According to HSE06, Hg3Zn3Se3STe2 (space group Cm) (remark: doubtful: it includes the strain energy of another functional's geometry) has a ΔH_mix relative to Hg3Zn3Se4Te2 (Cm) and Hg3Zn3S4Te2 (Cm) of -3.300 meV atom⁻¹.